Computed values

50 nm P-doped Ge (2×10¹⁹ cm⁻³) on Ga-doped Ge (1×10¹⁶ cm⁻³) after annealing at 550 °C for 2500 s
functional: VASP (PBE)
active dopant at the surface: 1.93 10¹⁹ cm⁻³

Si (top layer: 27 nm, P 4×10²⁰ cm⁻³, substrate: B 1×10¹⁸ cm⁻³, anneal: 0.007 s at 1250 °C)
functional: r²SCAN solubility by mass action in a pair-diffusion simulation
active dopant at the surface: 30.5 10¹⁹ cm⁻³